Simulation summary

Within r2SCAN+rVV10, RuO4 adsorbed on a full inhibitor layer of pyridine (bound by pyridine → C5H4N* + ½ H2; 4.7 per nm²) on clean copper (111) surface (surface cell area 1.48 nm²) (remark: the inhibitors move aside, over an unknown barrier) is found to have a nearest-neighbour distance from the molecule's O to surface Cu of 1.95 Å, a z-position of the precursor Ru relative to the top heavy atom of the undisturbed layer of -1.8 Å and a Bader charge of the adsorbate of -2.15 e.